Computed values

| Crystal | System | Method | Remark | Result |
|---|---|---|---|---|
| 0.5 ML O(3-fold hollow)/Mo(110)-(2×1) | F atom (bonded to Mo; F-Mo 1.84 Å; one of 2 alike) of intact adsorbed MoF6, coverage 0.89 per nm² | r2SCAN ΔSCF on r2SCAN+rVV10 geometries | its lab check passed, but had no case like this; partly dissociated, with a bond stretched by over 18%; at best metastable, as a reacted form is lower; a bond of the surface opens | F 1s BE (vs. EF, one-point calibration to experiment) 683.58 eV |
| amorphous Al2O3 with 7.2 OH per nm² | F atom (in F5Mo; bonded to Mo; one of 4 alike) of reacted MoF6 (split into F5MoO (with O from the slab, with no bond to the surface) and F (on Al)), coverage 0.90 per nm² | PBEsol ΔSCF on r2SCAN+rVV10 geometries | its lab check passed, but had no case like this; one small patch, and a learned potential made the glass; the surface is metastable, as it has a lower form; includes a rearrangement of the slab; other products may be lower | F 1s core ionization energy (relative to the vacuum level of the surface with no adsorbate, calibrated using one experimental peak) 690.45 eV |
| surface-hydroxylated m-HfO₂(1̄11) (2.3 OH_t and 2.3 OH_br per nm²) | F atom (in ClF, which has no bond to the surface; bonded to Cl; accepting an H bond from O) of reacted ClF3 (split into ClF2 (on Hf) and F (on Hf)), coverage 0.76 per nm² | PBEsol ΔSCF on r2SCAN+rVV10 geometries | its lab check passed, but had no case like this; other products may be lower; less sure, as electrons probably drifted into a level that the hole pulls down | F 1s core ionization energy (relative to the vacuum level of the surface with no adsorbate, calibrated using one experimental peak) 690.31 eV |
| SiO₂/Si(001) (model 3) | added F atom (bonded to 1 Si at 1.61 Å; 0.5 Å into the amorphous SiO2 from the interface) at a Si dangling bond (backed by three Si, a model of the Pb1 centre) with added F (charge 0; 0.2 Å into the Si from the interface) in a stack | PBEsol ΔSCF on HSE06 geometries | atoms' shifts narrowly missed their lab check; one small model of the interface | B.E. of the F 1s photoelectron line w.r.t. Ev of Si, after calibration to one measured line 685.26 eV |
| clean Co(0001) | F atom (in F5Mo; bonded to Mo, and to 2 Co of the surface; one of 2 alike) of the adsorbed product of the step MoF6 → MoF5* + F*, coverage 1.19 per nm² | r2SCAN ΔSCF on r2SCAN+rVV10 geometries | its lab check passed, but had no case like this; the product may have lower forms | F 1s BE (vs. EF, one-point calibration to experiment) 683.80 eV |
| clean W(110) | F atom (bonded to 2 W of the surface; one of 2 alike) of reacted hexafluorobutadiene (split into 3 × F (on W) and C4F3 (on W)), coverage 0.88 per nm² | r2SCAN ΔSCF on r2SCAN+rVV10 geometries | its lab check passed, but had no case like this; other products may be lower | F 1s BE (vs. EF, one-point calibration to experiment) 684.13 eV |
| silanol-terminated SiO₂ (α-cristobalite, (101) face) with 4.9 single ≡Si–OH sites per nm² | F atom (bonded to Ta; F-Ta 1.84 Å) of intact adsorbed TaF5, coverage 0.61 per nm² | PBEsol ΔSCF on r2SCAN+rVV10 geometries | its lab check passed, but had no case like this | F 1s core ionization energy (relative to the vacuum level of the surface with no adsorbate, calibrated using one experimental peak) 692.23 eV |
| pristine monoclinic ZrO₂(1̄11) | F atom (bonded to Zr of the surface) of reacted WF6 (split into F5W (on O and Zr) and F (on Zr)), coverage 0.75 per nm² | r2SCAN ΔSCF on r2SCAN+rVV10 geometries | its lab check passed, but had no case like this; other products may be lower | F 1s core ionization energy (relative to the vacuum level of the surface with no adsorbate, calibrated using one experimental peak) 688.52 eV |
| Si(100)-(2×1) with the dangling bond of every dimer atom saturated by one H | F atom (bonded to Si of the surface; one of 2 alike) of reacted NF3 (split into FN (on Si) and 2 × F (on Si)), coverage 0.85 per nm² | PBEsol ΔSCF on r2SCAN+rVV10 geometries | other products may be lower | F 1s core ionization energy (relative to the vacuum level of the surface with no adsorbate, calibrated using one experimental peak) 690.87 eV |
| RuAl(110) (clean surface) | F atom (in C4F3; bonded to C; F-C 1.34 Å) of reacted hexafluorobutadiene (split into 3 × F (on Al and Ru) and C4F3 (on Al and Ru)), coverage 1.00 per nm² | r2SCAN ΔSCF on r2SCAN+rVV10 geometries | its lab check passed, but had no case like this; other products may be lower | F 1s BE (vs. EF, one-point calibration to experiment) 686.21 eV |
| clean Ir(111) | F atom (bonded to Ir of the surface; one of 2 alike) of reacted NF3 (split into FN (on Ir) and 2 × F (on Ir)), coverage 0.98 per nm² | r2SCAN ΔSCF on r2SCAN+rVV10 geometries | its lab check passed, but had no case like this; other products may be lower | F 1s BE (vs. EF, one-point calibration to experiment) 681.74 eV |
| MgO(100) (clean surface) | F atom (bonded to Si, and to Mg of the surface; one of 4 alike) of intact adsorbed SiF4, coverage 0.71 per nm² | r2SCAN ΔSCF on r2SCAN+rVV10 geometries | its lab check passed, but had no case like this | F 1s core ionization energy (relative to the vacuum level of the surface with no adsorbate, calibrated using one experimental peak) 691.23 eV |